According to r2SCAN-D4//ωB97X-D3(BJ), the gas-phase insertion TiF4 + SiH2 → Ti(SiH2F)F3 (remark: the same calculation in ωB97M-V missed its lab check on transition metals' reaction enthalpies) has a reaction enthalpy at 298 K of -157.0 kJ/mol.
According to CCSD(T)//ωB97X-D3(BJ), the gas-phase reaction SiCl3(CH2CH2CH3) + Si(OSiH3)3 → SiCl2(CH2CH2CH3) + SiCl(OSiH3)3 (second reactant: a molecular model of an E′ centre, which is a threefold Si with an unpaired electron; surface modeled: silica) (remark: not checked against measurements) has a reaction enthalpy at 298 K of -29.1 kJ/mol.
At the r2SCAN-D4//PBE0-D3(BJ) level, the gas-phase reaction Li(OiPr) → Li(OH) + propene (remark: not checked against measurements) shows a reaction enthalpy at 298 K of 69.7 kJ/mol.
At the CCSD(T)//ωB97X-D3(BJ) level, the gas-phase oxidative addition Ru(CO)3 + N2H4 → Ru(NH2)2(CO)3 (remark: the same calculation in ωB97M-V missed its lab check on transition metals' reaction enthalpies) shows a reaction enthalpy at 298 K of -244.9 kJ/mol.
According to PBE0-D3(BJ), the gas-phase reaction Mg(OtBu)2 + NH3 → Mg(NH2)(OtBu) + tBuOH (remark: not checked against measurements) has a reaction enthalpy at 298 K of 58.1 kJ/mol and a reaction entropy at 298 K and 1 bar of 26 J/(mol K).
At the PW6B95-D3(BJ)//ωB97X-D3(BJ) level, the gas-phase reaction HfCp2Cl2 + SiF(OH)(OSiH3)2 → Hf(OSiF(OSiH3)2)CpCl2 + CpH (second reactant: a molecular model of a silanol beside a fluoride; surface modeled: silica) (remark: not checked against measurements) shows a reaction enthalpy at 298 K of -15.1 kJ/mol.
According to PBE0-D3(BJ), the gas-phase reaction Al(N(CH3)2)2(hfac) → Al(CH3NCH2)(hfac) + HN(CH3)2 (hfac: hexafluoroacetylacetonate) (remark: not checked against measurements) has a reaction enthalpy at 298 K of 290.5 kJ/mol and a reaction entropy at 298 K and 1 bar of 171 J/(mol K).
According to CCSD(T)//ωB97X-D3(BJ), gas-phase HCl activation by MoI₄ through oxidative addition to yield MoHClI₄ (remark: the same calculation in ωB97M-V missed its lab check on transition metals' reaction enthalpies) has a reaction enthalpy at 298 K of 85.6 kJ/mol.
According to RPBE//PBE0-D3(BJ), the gas-phase reaction Al(N(CH3)2)2(Me-amd) → Al(CH3NC(CH2)NCH3)(N(CH3)2) + HN(CH3)2 (Me-amd: N,N'-dimethylacetamidinate) (remark: not checked against measurements) has a reaction enthalpy at 298 K of 178.1 kJ/mol.
According to ωB97M(2)//PBE0-D3(BJ), the gas-phase reaction Ir(acac)(chd) + H2 → IrH(chd) + Hacac (acac: acetylacetonato, chd: 1,3-cyclohexadiene) (remark: not checked against measurements) has a reaction enthalpy at 298 K of 173.2 kJ/mol.
At the ωB97M-V//PBE0-D3(BJ) level, the gas-phase reaction Zr(NMe2)3(NEt2) → Zr(NHEt)(NMe2)3 + C2H4 (remark: not checked against measurements) shows a reaction enthalpy at 298 K of 82.9 kJ/mol, a Gibbs energy of reaction at 298 K and 1 bar of 30 kJ/mol, a Gibbs energy of reaction at 500 K and 1 bar of -6 kJ/mol and a Gibbs energy of reaction at 700 K and 1 bar of -42 kJ/mol.
At the PBE0-D3(BJ)//ωB97X-D3(BJ) level, the gas-phase oxidative addition Ir(MeCp) + CH3OH → IrH(CH3O)(MeCp) (remark: the same calculation in ωB97M-V missed its lab check on transition metals' reaction enthalpies; strong spin-orbit coupling is left out) shows a reaction enthalpy at 298 K of -270.6 kJ/mol.
According to PBE0-D3(BJ)//ωB97X-D3(BJ), the gas-phase protolysis Al(N(CH3)2)3 + HCl → Al(N(CH3)2)2Cl + HN(CH3)2 has a reaction enthalpy at 298 K of -83.7 kJ/mol.
At the r2SCAN-D4//PBE0-D3(BJ) level, the gas-phase reaction SeHMe → Se + CH4 (remark: not checked against measurements) shows a reaction enthalpy at 298 K of 145.7 kJ/mol.
At the optB88-vdW//PBE0-D3(BJ) level, the gas-phase reaction cyclo[C(CHCH2)CHCHCHCHCH] → cyclo[C(CCH2)CHCHCHCHCH] + H shows a reaction enthalpy at 298 K of 410.8 kJ/mol.
At the r2SCAN+rVV10//PBE0-D3(BJ) level, the gas-phase reaction WO2F → WO2 + F shows a reaction enthalpy at 298 K of 612.8 kJ/mol.